## SrPd4As2 (P42/mnm)
anisotropic Eliashberg theory in r2SCAN results
Tc within anisotropic Migdal-Eliashberg theory at the r2SCAN level: 0.1 K

## Sn5Se4 (P2_1/c)
r2SCAN+rVV10 results
volume per atom: 28.8 A^3/atom

## MnCoGa (P3m1)
r2SCAN results
volume per atom: 12.3 A^3/atom

## HgO (Pm-3m)
r2SCAN results
rms Fermi velocity: 2.74 10⁵ m/s
ħω_p,a: 2.14 eV
plasma frequency ω_p along b: 2.14 eV
intraband plasma frequency for c-axis polarisation: 2.14 eV

## AgIn5Te8 (P-42m)
r2SCAN+rVV10 results
magnetization M: 0.00 Bohr magnetons per atom

## LiSn4Te7 (P-3m1)
r2SCAN+rVV10 results
volume per atom: 30.3 A^3/atom

## Ni3Si (Pm-3m)
G₀W₀@r2SCAN results
G0W0 electron lifetime at 2 eV: 7.2 fs
G₀W₀ IMFP for 2 eV electrons: 6.6 nm
G₀W₀ IMFP for 5 eV electrons: 1.7 nm
quasihole lifetime at 2 eV from one-shot GW: 2.4 fs
hot-hole inelastic mean free path λ_h at 2 eV from one-shot GW: 0.4 nm

## wurtzite-derived Zn2PN3
DD-r2SCANH with spin-orbit coupling results
lowest direct band-to-band transition energy minus band gap in DD-r2SCANH: 0.81 eV

## K3P (P6_3/mmc)
strained cells' stresses (r2SCAN+rVV10) results
longitudinal (P-wave) modulus fed into AMSET: 28 GPa

## KEr4Ge4 (Pnma), (010)-oriented surface
r2SCAN results
surface energy σ: 0.67 J/m2

## Pd5InSe2 (I4/mmm)
r2SCAN+rVV10 results
magnetization M: 0.00 Bohr magnetons per atom

## InGa2Te3 (C2/m)
r2SCAN+rVV10 results
maximum acousto-optic figure of merit M_2 for longitudinal waves: 3279.58 10⁻¹⁵ s³/kg
maximum n⁷p²/(ρv) for Brillouin scattering: 9080 10⁻⁹ m² s/kg
pressure coefficient of the mean refractive index: 152.84 10⁻³ per GPa
highest photoelastic stress coefficient: 191.7 per TPa